Within HSE06-D3(BJ)//r²SCAN+rVV10, the ligand transfer F* + AlCl(CH3)2 → CH3* + AlFCl(CH3), which hands CH3 to the added Zr atom (originally bonded to 6 F) on β-ZrF₄(100) with one additional formula unit of ZrF₄ (1.54 nm² cell) (remark: r2SCAN+rVV10 missed its lab check on barriers; a higher saddle may lie on the way; a lower path may exist; a surface atom is also pulled from its site; the product has a lower form) is found to have a maximum energy climb along the path through desorption, from any state to a later one of 2.72 eV.
Within LAK on r²SCAN geometries, an O atom (bonded to 4 Zn; 3.10 Å from the defect) at an O vacancy holding one H (charge -1; as H on metal; the missing O was bonded to 4 Zn; nearest metals Zn at 1.7 Å, Zn at 2.0 Å, Zn at 2.3 Å, Zn at 2.7 Å and Zn at 3.3 Å) in amorphous Ga-Zn oxide (Ga:Zn = 1:2) (remark: such values missed their lab check; a learned potential made the glass; it may ionize in a larger cell; metals trap two of the electrons, and in HSE06 such forms are almost never as stable as charge +1; includes a lasting rearrangement of the glass) is found to have a ¹⁷O quadrupole coupling constant (C_Q) of -2.20 MHz.
A Si atom (bonded to 3 H and Si; 2.2 Å above the adsorbate-free surface's top heavy atom) of intact adsorbed Si2H6 on HfO₂(1̄11) (monoclinic, fluorinated, F coverage 18.3 nm⁻²) (coverage 0.76 per nm²) was studied in r²SCAN ΔSCF on r²SCAN+rVV10 geometries (remark: its lab check passed, but had no case like this; the surface is metastable, as it has a lower form), where its E_B(Si 2p3/2) (adsorbate-free surface E_vac = 0, calibrated to one experimental line) equals 106.34 eV.
Within r²SCAN+rVV10, rhombohedral Sb₂Te₃ (space group R3̄m, No. 166) (tetradymite structure, in tension along [0001], other stresses relaxed) is found to have a true stress in tension at 1% strain of 0.25 GPa, a true stress in tension at 2.5% strain of 0.57 GPa, a true stress in tension at 5% strain of 0.97 GPa, a true stress in tension at 7.5% strain of 1.19 GPa, a true stress in tension at 8.8% strain of 1.26 GPa and a true stress in tension at 10% strain of 1.25 GPa.
An ordered monolayer of the sulfonic acid C8H18O3S (R-SO3H → RSO3* + H*, R = octyl, H* on a surface anion) on alpha-phase Al₂O₃ with a clean exposed (11̄02) plane was studied in BEEF-vdW on rev-vdW-DF2 geometries (remark: this kind of calculation missed its lab check), where its energetically most favourable coverage on a per-molecule basis, of 2.74 and 4.11 equals 2.74 molecules/nm².
Within DFT (LDA), Ba-doped polar orthorhombic Hf₀.₅Zr₀.₅O₂ (Pca2₁) with Ba on 3.12% of cation sites and charge-compensating vacancies on 1.56% of O sites ((001) film at +1% biaxial strain, one quasi-random Zr16Hf15BaO63 cell, uniform polarization reversal with oxygen crossing the cation planes, through Pbcm) (remark: not checked against measurements) is found to have an activation barrier for ferroelectric switching of 143.1 meV per formula unit, an energy of the switched state referenced to the as-built state, dopants staying on the same sites of 0.5 meV per formula unit and a ½ΔP on switching, c-axis component of 64.5 μC/cm².
the surface step SiClN(C(CH₃)(NCH₃))(CH₃)* → SiN(C(CH₃)(NCH₃))(CH₃)* + Cl* on the Sc/Si-terminated ScSi(010) surface (axes c < a < b) was studied in rev-vdW-DF2 (remark: this method missed its lab check; no saddle was found on the path), where its energy barrier of the proposed pathway from the adsorbed reactant equals 0.00 eV.
the surface step Rh(acac)(CO)₂* → Rh(CO)₂* + acac* on the rhodium (211) surface predosed with 11.2 B per nm² (1.78 nm² cell, acac: acetylacetonate) was studied in rev-vdW-DF2 (remark: this method missed its lab check on clean surfaces' barriers; no saddle, and the path may rise further), where its barrier along the proposed path, relative to the gas-phase reactant equals -2.55 eV.
Within PBE0-D3(BJ)//ωB97X-D3(BJ), an intermediate of the gas-phase insertion CoCl2 + SiF2 → Co(SiClF2)Cl (quartet, with both the old and the new bonds) (remark: not checked against measurements) is found to have a ΔH(298 K) relative to separated reactants of -99.4 kJ mol⁻¹.
The reaction W(NtBu)2(NMe2)2 → W(NtBu)2(NMe2)* + NMe2* (dissociative adsorption) on bare TiN(100) (1.16 nm² cell) was studied in r²SCAN+rVV10 (remark: crowded by its periodic images), where its d(W–N) at the TS (bond cleaved) equals 3.35 Å and its lower bound on the imaginary mode frequency at the first-order saddle point equals 182 1/cm.
the aqueous reaction H3PO4 + SiH2(OH)(GeH3) → H2O + P(O)(OH)2(OSiH2GeH3) (undissociated molecules at 1 mol/L in pure water, no explicit solvent) was studied in ωB97M-V/SMD//B3LYP-D4 (remark: checked against only a few measurements), where its Gibbs free energy of reaction at 25 °C equals 4.0 kJ mol⁻¹ and its change in electronic energy on reaction equals -15.8 kJ mol⁻¹.
Within HSE06 + one-dimensional multiphonon theory, substitutional iridium in Si (net spin 0 μB at charge +1 and 1 μB at charge 0) (remark: from an extrapolated curve; other routes probably dominate; such values missed their lab check badly, and real capture can be far faster) is found to have an electron capture cross section by direct multiphonon emission at room temperature for the defect in charge state +1 of 1.8e-17 cm², an electron capture cross section by direct multiphonon emission at 150 K for the defect in charge state +1 of 2.7e-19 cm², an electron capture cross section by direct multiphonon emission at 450 K for the defect in charge state +1 of 1.4e-16 cm², a C_n (300 K, direct multiphonon capture, defect charge q = +1 before capture) of 3.7e-10 cm³/s and a local Arrhenius activation energy of the electron-capture cross-section σ_n at about 300 K, trap charge +1 before capture of 0.15 eV.
rutile TiO2 with 1 Bi for Ti and 1 F for O in 16 formula units (lowest arrangement found, stress-free, space group Fmm2, the ideal rutile cell's axes a ≤ b, single domain at 0 K and fixed strain) was studied in DFT (LDA) (remark: the same calculation in r2SCAN+rVV10 missed its lab check; the rutile cell can't hold a distortion that may lower it; functionals disagree on whether it's polar; the cell is polar, so this may be a frozen ferroelectric's response; undoped rutile TiO2 comes out much too soft), where its ε_r along c between E = −1 and +1 MV/cm equals 274, its field-induced polarization at 1 MV/cm along the c axis equals 24.18 μC/cm² and its dielectric energy density at an applied field of 1 MV/cm in the c direction equals 9.93 J/cm³.
H₂O₂-induced Hf–N bond breaking without O–O dissociation at an oxidized hafnium nitride surface in water (cluster model: HfF₃-NHHf(OH)₃) (3 further explicit waters, etchant at 1 mol/L, a path on which the metal first binds the new group) was studied in ωB97M-V/C-PCM//B3LYP-D4 (remark: this method missed its lab check; the metal has fewer neighbors than in many solids, so may react far more easily than its film; the metal may hold too few waters; ωB97M-V's barriers on metals are below measured ones; forms with a further bridge, which can be much lower, were left out), where its Δ‡G at 25 °C (greatest increase from the reactants or any preceding local minimum) equals 79.0 kJ mol⁻¹ and its log10 of the per-bond transition state theory rate in s⁻¹ at 25 °C in 1 M etchant equals -1.0.
Within DD-PBE0 on HSE06 geometries, oxygen-site fluorine adjacent to hafnium-site tungsten in ordered Hf₀.₅Zr₀.₅O₂ (space group Pc, No. 7) (polar orthorhombic phase, Hf and Zr in alternate (001) planes, charge +1, spin 1, on the O site with 2 Hf and 1 Zr at a mean 2.11 Å, about C1 symmetry, nucleus: W with 6 O at 2.02 to 2.22 Å and 1 F at 2.14 Å, part of the defect and with the most spin) (remark: transition-metal guests' couplings missed their lab check; much of the isotropic part may be the PAW potential's error; the PAW potential made test molecules' isotropic parts too large; the orbital term is left out, and may be large; the isotropic part lacks core polarization) is found to have an isotropic hyperfine parameter a for ¹⁸³W of -204 MHz.
Within TASK, nitrogen on the oxygen site near the interface of a-HfO₂ on a-In₃GaZn₂O₈ (2.6 Å into the amorphous In3GaZn2O8 from interface 1, at a site bonded to 3 In + 1 Zn) (remark: one site in one model; includes a wider rearrangement of the stack; not converged with the cell's size; its depth differs with its charge; the same calculation in HSE06 missed its lab check) is found to have an effective electron correlation energy, U_eff, of the defect in charge state +4 of 0.37 eV, an effective electron correlation energy, U_eff, of the defect in charge state +3 of 0.02 eV and an effective electron correlation energy, U_eff, of the defect in charge state +2 of -0.30 eV.